Computed values

PBEsol gives Al2In2BiAsSb2 in Fmm2 a volume of 31 Å³/atom.
r2SCAN+D3(BJ) gives Hf2Pt3Al in R-3m a volume of 17 Å³/atom.
HSE06 predicts that Sc5In3N8 in Pmmm has a theoretical band gap of 1.8 eV.
PBEsol predicts that Rb2ThPbSeS3 in Pm has a bulk modulus of 38 GPa.
B1WC gives ScAl4P5 in I-4 (on the lattice of ScAl4As5) a theoretical smallest direct gap of 2.813 eV.
MACE-MPA-0 (machine-learned potential) gives In2MnZnF6 in Fm-3m (-2% biaxial strain in the (110) plane) an energy relative to the unstrained cell of 4.317 meV/atom and a mean in-plane stress, positive in tension of -2.276 GPa.
PBEsol gives W2C in R-3m a density of states within about 0.2 eV of the Fermi level of 0.442 states/eV per atom, a mean Fermi velocity of 6.297 10⁵ m/s, a Drude plasma energy (mean over directions) of 6.449 eV, a Drude plasma energy (in the basal plane) of 6.843 eV, a Drude plasma energy (along c) of 5.578 eV and a resistivity times mean free path, ρλ (mean over directions) of 8.414 10⁻¹⁶ Ω m².
r2SCAN predicts that TaWMo2N4 in P-3m1 (at 6 GPa) has a volume of 10 Å³/atom.